| crystal | method | result |
|---|---|---|
| NV defect in the −1 charge state in zinc-blende SiC with germanium in the side position and tin in the back position at a strain of (0%, +1%, −1%) | VASP (PBE) | longitudinal zero-field splitting 1547 MHz; Fermi contact interaction for carbon-13 at C1 81.1 MHz; ¹³C dipolar hyperfine coupling b at C1 21.3 MHz |
| negatively charged NV center with three cap-site silicon atoms in diamond strained by (+0.3%, +0.3%, 0%) | VASP (PBE) | longitudinal zero-field splitting 2510 MHz; rhombic ZFS parameter 0.710 MHz; Fermi contact interaction for carbon-13 at C1 80.6 MHz; ¹³C dipolar hyperfine coupling b at C1 26.3 MHz |